Calculated properties

According to rVV10+SOC, SnNI (P4/nmm, tetragonal) (cell parameters taken from CeNI) has a near-Fermi-level density of states (DOS, window half-width ≈ 0.2 eV) of 0.815 states/eV per atom. At the DFT (PBEsol) level, Mg2Be2Se3Te (R3m, rhombohedral) shows a lowest zone-center optical phonon frequency (negative if imaginary) of 21.48 1/cm.